First-principles data

Q: What does DFT (r2SCAN) give for tetragonal Mg2CuAlSe4 in I-42m, no. 121 ((100) biaxial strain, ε∥ = +3%, ε⊥ = 0) (remark: without LO-TO splitting)?
A: The maximum zone-center phonon frequency (no LO-TO splitting) is 331 cm^-1.

Q: What does DFT (PBEsol) give for In3GaAlAs5 in Cm?
A: The volume per atom is 25.8 Å3/atom.

Q: What does MS-B86bl give for cubic Zr3Ga in Pm-3n, no. 223?
A: The ΔHf is -0.34 eV per atom.

Task: estimate the rVV10 result for trigonal Sc2CH2 in P-3m1, no. 164 (same cell size and shape as Sc2CF2) (remark: without LO-TO splitting).
Answer: maximum zone-center phonon frequency (no LO-TO splitting) 946 cm^-1

Q: What does DFT (r2SCAN) give for monoclinic MoAs2 (molybdenum diarsenide) in C2/m, no. 12 ((001) biaxial strain, ε = -1.6%) (remark: without LO-TO splitting)?
A: The maximum zone-center phonon frequency (no LO-TO splitting) is 318 cm^-1.

Q: What does DFT (PBEsol) give for monoclinic Ag3SiF7 in Cm, no. 8?
A: The volume per atom is 13.7 Å3/atom.

Task: estimate the CAM-B3LYP result for cubic In4BiSb3 in P-43m, no. 215 (uniaxial strain ε = +1.6% along [001]).
Answer: calculated electronic band gap 1.60 eV

Q: What does DFT (r2SCAN) give for CrSbF6 in R-3 (+4.5% shear strain between [1-100] and [0001]) (remark: doubtful: it relaxed to a cell whose proportions differ from the given one's by over 8%; without LO-TO splitting)?
A: The maximum zone-center phonon frequency (no LO-TO splitting) is 565 cm^-1.

Task: estimate the vdW-DF2 result for tetragonal TiTaCu in P4/nmm, no. 129 (same cell size and shape as TiWCu).
Answer: calculated electronic band gap 0.00 eV

Task: estimate the hybrid DFT (HSE06) result for tetragonal CoIrNi4Cu2 in I4/mmm, no. 139.
Answer: volume per atom 11.8 Å3/atom

Task: estimate the DFT (PBEsol) result for monoclinic InGaP2 in C2/m, no. 12.
Answer: volume per atom 18.4 Å3/atom

Task: estimate the DFT (LDA) result for rhombohedral Pb4SSe2Te in R3m, no. 160 (at p = 6 GPa).
Answer: volume per atom 25.3 Å3/atom

Task: estimate the hybrid DFT (HSE06) result for ScAgSiSn in Pmmm.
Answer: ΔHf -0.26 eV per atom

Task: estimate the DFT (LDA) result for tetragonal YScSb2O8 in I-4m2, no. 119 (remark: doubtful: it includes the strain energy of another functional's geometry).
Answer: ΔHf -2.48 eV per atom

Q: What does DFT (r2SCAN) give for tetragonal Y4Cu2LiAgC2 in I4/mmm, no. 139?
A: The ΔHf is -0.20 eV per atom.

Q: What does SCAN give for TiNb3Ru in R3m (remark: doubtful: it includes the strain energy of another functional's geometry)?
A: The ΔHf is -0.24 eV per atom.

Q: What does LAK give for CuAt in F-43m?
A: The volume per atom is 32.5 Å3/atom.

Q: What does DFT (PBEsol) give for monoclinic SrC2N2Se2 in C2/c, no. 15?
A: The bulk modulus K is 25 GPa.

Task: estimate the PET-OMat-S (machine-learned potential) result for MgZn2C3N6 in C2/m.
Answer: volume per atom 11.1 Å3/atom

Task: estimate the DFT (PBEsol) result for rhombohedral CdHgTe2 in R3m, no. 160 (remark: without LO-TO splitting).
Answer: maximum zone-center phonon frequency (no LO-TO splitting) 149 cm^-1

Q: What does DFT (PBEsol) give for tetragonal WFeIrRh in I-4m2, no. 119 (remark: without LO-TO splitting)?
A: The maximum zone-center phonon frequency (no LO-TO splitting) is 236 cm^-1.

Task: estimate the DFT (r2SCAN) result for tetragonal MgCdPb2P4 in I-4, no. 82.
Answer: calculated electronic band gap 0.31 eV

Q: What does TPSSh give for triclinic Ba2LaRuO6 in P-1, no. 2 ((100) biaxial strain, ε = -0.5%) (remark: not the ground state)?
A: The total magnetic moment per atom is 0.30 μ_B/atom.

Q: What does HSEsol+SOC give for rhombohedral Ga3Al4P6Bi in R3m, no. 160?
A: The calculated electronic band gap is 0.00 eV.

Q: What does DFT (PBEsol) give for orthorhombic RbNiH in Cmcm, no. 63 (remark: without LO-TO splitting)?
A: The maximum zone-center phonon frequency (no LO-TO splitting) is 1505 cm^-1.

Task: estimate the HLE16 result for rhombohedral In3Al4P6As in R3m, no. 160.
Answer: electron effective mass m* 0.18 m0

Task: estimate the HLE17 result for InAlB2P4 in Pmm2.
Answer: electron effective mass m* 0.29 m0

Q: What does PET-OMat-S+D3(BJ) (machine-learned potential) give for orthorhombic Ag2ZnSiSe3S in Pmn21, no. 31?
A: The G_Hill is 18.01 GPa, the polycrystalline Young's modulus (Hill) is 49.06 GPa, the highest zone-center phonon frequency of the computed cell is 484.2 cm^-1, the excess enthalpy over a mechanical mixture of Pmn21 Ag2ZnSiS4 and Pmn21 Ag2ZnSiSe4 is -4.339 meV/atom, the Hill-averaged Poisson ratio is 0.362 and the speed of sound (longitudinal, polycrystalline) is 3.991 km/s.

Task: estimate the DFT (PBEsol) result for Zn3Cu in I4/mmm (on the lattice of Au3Cu).
Answer: lowest optical-branch frequency at the BZ center (negative for an imaginary mode) 66.98 cm^-1

Q: What does MACE-MPA-0 (machine-learned potential) give for rock-salt YN in Fm-3m (+1.2% shear strain between [001] and [110]) (remark: without LO-TO splitting)?
A: The maximum zone-center phonon frequency (no LO-TO splitting) is 199 cm^-1.

Task: estimate the DFT (r2SCAN) result for hexagonal MgRh5 in P-62m, no. 189 (same cell size and shape as MgCu5).
Answer: bulk resistivity at room temperature 17.9 μΩ·cm

Q: What does r2SCAN+rVV10 give for BeCd3SeTe3 in P3m1 (remark: doubtful: it includes the strain energy of another functional's geometry)?
A: The ΔHf is -0.48 eV per atom.